Formula, System, Theory, Remark, Forward activation barrier from the adsorbed reactant [eV]
dissociation of adsorbed CH2N into adsorbed CH2 and N on Ru(0001), -, optB88-vdW//rev-vdW-DF2, the same calculation in rev-vdW-DF2 missed its lab check, 1.45
the reaction Al(acac)* → Al* + acac* on Mo(111), acac: acetylacetonate, optB88-vdW//rev-vdW-DF2, the same calculation in rev-vdW-DF2 missed its lab check; DFT didn't follow the whole path, 0.81